DFT results

Q: What does r2SCAN+rVV10 give for Mg2RuH4 [Cmcm]?
A: The magnetic moment is 0.0 μ_B/atom.

Task: estimate the GGA-PBEsol result for NaTiO(AsO4) [Cc].
Answer: magnetic moment 0.0 μ_B/atom

Q: What does r2SCAN with independent particles and HSE06's gap, where absorption reaches 1 per μm give for Hg3TiMoO2F8 [P-1] (remark: by direct transitions alone, 0.04 eV above the indirect gap)?
A: The threshold energy hν for an absorption coefficient of 1 per micron is 3.24 eV.

Task: estimate the optB86b-vdW result for SiP4S4 [P-4].
Answer: cell volume per atom 22 Å³/atom

Q: What does HSE give for Rb2S2 (dirubidium disulfide) [P-62m]?
A: The calculated minimum vertical gap between the valence and conduction bands is 2.82 eV.

Task: estimate the GGA-PBEsol result for Sr2GaGe [Amm2].
Answer: ω_log 10.7 meV and electron–phonon coupling constant times mean square phonon energy 41 meV²

Task: estimate the r2SCAN+D4 result for TaI2Cl2 [Immm].
Answer: ΔEf -1.1 eV atom⁻¹

Task: estimate the r²SCAN result for chalcopyrite lithium indium disulfide.
Answer: magnetic moment 0.0 μ_B/atom

Q: What does r²SCAN give for BaHI (barium hydride iodide) [P4/nmm]?
A: The maximum zone-center phonon frequency without the nonanalytic correction is 811 cm⁻¹, the wavenumber of the most intense infrared absorption band is 666 cm⁻¹, the ratio of strongest-line to total infrared intensity (I_max/I_tot) is 69 %, the maximum IR mode intensity is 2726 km/mol per formula unit and the volume-normalized sum of all IR mode intensities is 44.93 km/mol per Å³.

Q: What does r²SCAN give for Lu2RuS [R-3m]?
A: The ΔEf is -1.1 eV atom⁻¹.

Task: estimate the r2SCAN+rVV10 result for Cs4TaP3 [Immm].
Answer: cell volume per atom 42 Å³/atom

Q: What does r²SCAN give for ScAl2N3 [Cmc2_1]?
A: The cell volume per atom is 12 Å³/atom.